Computed values

compound & space group & case & method & remark & result \\
\hline
the reaction Al(C2H5)2* + RhF6* → Al(C2H5)2F* + RhF5* on Al/Rh-terminated RhAl(110) & - & - & r2SCAN+rVV10//rev-vdW-DF2 & this method puts whole depositions too far uphill & ΔE of reaction with adsorbates at infinite separation -4.35 eV \\
Pd & Fm-3m & O migration by the interstitial mechanism & r2SCAN meta-GGA & this method missed its lab check on diffusivities; run without spin, though r2SCAN would give the crystal moments & E$_{m}$ (3D diffusion, without ZPE) 0.78 eV; E$_{m}$ (3D diffusion, with ZPE) 0.75 eV \\
gas-phase negative ion formation via e⁻ + ZrBr$_{2}$ → ZrBr + Br⁻ & - & - & CCSD(T)//ωB97X-D3(BJ) & not checked against measurements; a ground state's spin is unsure & thermodynamic energy threshold E$_{thr}$ at 0 K 1.52 eV \\
4H-SiC & P63mc & C on Si's site next to a vacancy of Si, 4H polytype, charge -1, spin 3/2, on the hexagonal site of Si and the quasi-cubic site of Si, about Cs symmetry, nucleus: C with 3 Si at 1.83 Å, 3.63 Å from the atom with the most spin & r2SCAN on HSE06 geometries & - & spin-up minus spin-down electron count in the atom's Voronoi cell 0.537 electrons \\
gaseous BH2I & - & name: iodoborane & ωB97X-D3(BJ) & - & ZPE correction 0.553 eV \\
free pair of neutral nickel and platinum atoms & - & lowest electronic state found & scalar-relativistic r2SCAN & - & HOMO level at 1.4 Å separation -4.14 eV; HOMO level at 1.5 Å separation -4.06 eV; HOMO level at 1.6 Å separation -4.09 eV; HOMO level at 1.8 Å separation -4.45 eV; HOMO level at 2 Å separation -4.79 eV \\
ScAl7N8 & Cm & W on Sc's site, an ordered alloy & r2SCAN meta-GGA & this charge state isn't settled & nearest-neighbour W–N distance, charge state -1 2.04 Å; Δr(W) from the lattice site, q = -1 0.50 Å; nearest-neighbour W–N distance, charge state -2 2.10 Å; Δr(W) from the lattice site, q = -2 0.35 Å \\
theta-Al$_{2}$O$_{3}$ & - & H interstitial, charge 0, spin 1/2, about Cs symmetry, nucleus: O with 1 H at 1.52 Å and 3 Al at 1.78 to 1.92 Å, 1.52 Å from the atom with the most spin & HSE06 hybrid DFT & this charge is never the stable one & p-orbital spin population in the atom's PAW sphere 0.152 electrons \\
gallium-doped tetragonal Hf$_{0.5}$Zr$_{0.5}$O$_{2}$ (space group P42/nmc) with Ga on 6.25% of its cation sites and compensating vacancies on 1.56% of its O sites & - & clamped to the polar phase's (111) plane at -2% biaxial strain, in its own lowest orientation, one quasi-random Hf15Zr15Ga2O63 cell & DFT (PBEsol) & the same calculation in r2SCAN+rVV10 missed its lab check; the monoclinic phase is strongly distorted; the tetragonal cell is distorted, and is tetragonal only on average & relative energy ΔE (vs. monoclinic film) -15.5 meV per formula unit \\
gaseous Co(allyl)(CO)⁺ & - & doublet, cation of: (allyl)(carbonyl)cobalt & ωB97X-D3(BJ) & - & shortest Co–C bond length (central atom to ligand) 1.897 Å; max. central atom-ligand distance d(Co-C) 2.101 Å; C-Co-allyl angle 135 degrees \\
first transition state in the aqueous cleavage of the Si-O bond of Si(OH)2F-OSiH3 (a cluster model of SiO2) by water (helped by acetic acid) & - & 3 further explicit waters, etchant at 1 mol/L, associative path; at this point: Si-O forms & ωB97M-V/SMD//B3LYP-D4 & - & bond order (Wiberg) of the Si–O linkage to the departing fragment 0.67; q$_{IAO}$(central Si) 1.95 e; q$_{IAO}$(leaving O) -1.01 e; Wiberg index for the partially formed Si-O bond 0.21 \\
monoclinic HfO2 & P21/c & F on O's site, charge 0, spin 1/2, on the O site with 3 Hf at a mean 2.08 Å, about C1 symmetry, nucleus: O with 4 Hf at 2.12 to 2.28 Å, 2.13 Å from the atom with the most spin & r2SCAN on HSE06 geometries & - & electric quadrupole interaction constant eQV_zz/h of O-17 0.37 MHz; spin-up minus spin-down electron count in the atom's Voronoi cell 0.084 electrons \\
the gas-phase ligand exchange Ir(acac)(CO)2 + Al(CH3)2Cl → IrCl(CO)2 + Al(acac)(CH3)2 & - & acac: acetylacetonate & ωB97X-D3(BJ) & - & interatomic distance R(Ir-Cl) of the newly created bond in the first product 2.23 Å; MBO(Ir–Cl) for the new bond in the first product 0.98; net atomic charge of Ir in the first product by Hirshfeld partitioning 0.11 e; Al–O internuclear separation for the new bond in the second-listed product 1.85 Å; Mayer bond index for the Al-O bond formed in the second product 1.34; Hirshfeld atomic charge of Al in the second reaction product 0.50 e \\
the transition state of the gas-phase reaction WF6 + Si(OCH3)(OSiH3)3 → W(OSi(OSiH3)3)F5 + CH3F & - & singlet path; second reactant: a molecular model of a methoxy group; surface modeled: silica & ωB97X-D3(BJ) & - & magnitude of the imaginary wavenumber 580 cm^-1; overall charge on the first reactant's atoms by Hirshfeld (stockholder) partitioning -0.17 e \\
amorphous indium zinc oxide (2:1 In:Zn) with one O replaced by N & - & at an O site originally bonded to In at 2.04 Å, In at 2.05 Å, In at 2.11 Å & r2SCAN meta-GGA & a learned potential made the glass; not checked against measurements, and a related check on crystals missed; a single hole may be bound too weakly; one site in one model & charge-state transition level (-/0) under the CBM 0.14 eV; charge-state transition level (-/0) referenced to the VBM 0.69 eV \\
ion-pair dissociation of gaseous GeBr into Ge⁺ and Br⁻ by electron impact & - & - & B2GP-PLYP-D3(BJ)//ωB97X-D3(BJ) & not checked against measurements & thermodynamic energy threshold E$_{thr}$ at 0 K 7.99 eV \\
glassy InGaZnO$_{4}$ & - & O atom (bonded to 1 In, 1 Ga and 1 Zn; to 1 In, 1 Ga and 2 Zn without the defect; 2.56 Å from the defect) at interstitial H (charge -1; as a hydroxyl; nearest metals Zn at 2.4 Å, Zn at 2.5 Å, In at 2.6 Å, Zn at 3.0 Å and Ga at 3.4 Å) & r2SCAN meta-GGA & such values missed their lab check; a learned potential made the glass; metals trap two of the electrons, and in HSE06 such forms are almost never as stable as charge +1 & nuclear quadrupole coupling constant C_Q of ¹⁷O 5.40 MHz; η (EFG) 0.25 \\
a free-standing (100) film of 6 cation layers cut from polar orthorhombic (Pca21) Hf0.5Zr0.5O2 & - & polar axis c, Hf and Zr in alternate planes, at +1.5% biaxial strain, bare & r2SCAN+rVV10 & not checked against measurements & energy of the bulk counterpart under the same strain above the strain-free bulk P21/c phase 59.6 meV per cation \\
the reaction CH3C(O)CHC(CH2)O* → CH3C(O)CHCCH2* + O* on Mo(321) & - & - & RPBE//rev-vdW-DF2 & not checked against measurements & ΔE of reaction with adsorbates at infinite separation -1.16 eV \\
isolated Co adatom at the A-type step (square microfacet) of Al(111) & - & - & DFT (PBEsol) & the same calculation in r2SCAN+rVV10 missed its lab check on metal adatoms; the adatom is metastable, as it's lower once it enters or rearranges the surface & E$_{ads}$(step foot) relative to the gas-phase atom (negative = exothermic) -5.831 eV \\
gas-phase bond fission of IrF$_{5}$ yielding IrF$_{4}$ + F & - & - & ωB97M-V//ωB97X-D3(BJ) & not checked against measurements; includes a large, rough spin-orbit shift & bond dissociation energy D_0 1.88 eV \\
borosilicate glass with four B to 15 Si (modelled as Si30B8O72) & - & reaction B-O + HF → B-F + H-O of one molecule with one B-O bond, at one 1.38 Å bond picked for a low product, with the attacked B bonded to 3 O, and the leaving O to 2 B at an angle of 130° to the bond & PBE0-D3(BJ) on r2SCAN+rVV10 geometries & not checked against measurements; the glass is a bond-switching model & pre-reactive complex energy relative to the separated reactants (free molecule and empty glass) -0.31 eV \\
gas-phase ion-pair formation e⁻ + InMe3(NCMe) → InMe2(NCMe)⁺ + CH3⁻ + e⁻ & - & NCMe: acetonitrile & r2SCAN-D4//ωB97X-D3(BJ) & not checked against measurements & thermodynamic energy threshold E$_{thr}$ at 0 K 7.49 eV \\
GaN & - & Pb replacing Ga, in its lowest form at each charge & DD-r2SCAN & not checked against measurements & relaxation volume in charge state 0 13.0 Å³; slope of the defect formation energy versus biaxial strain in the (001) plane (tensile positive) for charge state 0 -245 meV/%; strain coefficient of the formation energy for uniaxial stress along [100], tension positive, charge state q = 0 -82 meV/% \\